Simulation summary

saddle point for the gas-phase Al(CH3)2Cl + CH3CH2OH → Al(CH3CH2O)(CH3)Cl + CH4 protonolysis reaction, singlet-state reaction by ωB97X-D3(BJ) -> breaking Al–C bond length 2.11 Å, Mayer bond index of the breaking Al···C bond 0.68, breaking H–O bond length 1.21 Å, Mayer bond index of the breaking H···O bond 0.43, Al···O separation in the nascent bond 1.84 Å, Mayer bond order of the incipient Al···O bond 0.69
intermediate of the gas-phase ligand exchange Ru(CH2CHCH2)2(cod) + Al(CH3)3 → Ru(CH2CHCH2)(CH3)(cod) + Al(CH2CHCH2)(CH3)2, singlet, with both the old and the new bonds; cod: 1,5-cyclooctadiene by ωB97X-D3(BJ) -> r(Al–C) for the bond made in the reaction 2.21 Å, Mayer bond order for the aluminum–carbon bond established in the course of the reaction 0.40
intermediate in the gas-phase exchange of ligands between TaH(CH3)2Cl2 and AlH3 to give TaH2(CH3)Cl2 and AlH2(CH3), spin multiplicity 1, containing both the breaking and the forming bonds by ωB97X-D3(BJ) -> r(Al–C) for the bond made in the reaction 2.13 Å, Mayer bond order for the aluminum–carbon bond established in the course of the reaction 0.56